Task: estimate the r2SCAN molecular dynamics result for the recoil ejection of Mo from the surface of H/Mo(110) at a coverage of 1.2 atoms/nm² (kick along the outward normal to the Mo atom, which has 10 Mo-Mo and 1 Mo-H bonds to the surface and lies 1.11 Å below the highest atom, 0.84 nm² cell at 0 K, one trajectory after a recoil of 7.981 eV).
Answer: mag. moment on the Mo (atomic spheres, 13.99 fs) 0.00 μ_B, mag. moment on the Mo (atomic spheres, 27.19 fs) 2.23 μ_B, mag. moment on the Mo (atomic spheres, 42.59 fs) 3.17 μ_B, mag. moment on the Mo (atomic spheres, 60.19 fs) 3.79 μ_B, mag. moment on the Mo (atomic spheres, 79.99 fs) 4.13 μ_B and mag. moment on the Mo (atomic spheres, 106.39 fs) 4.33 μ_B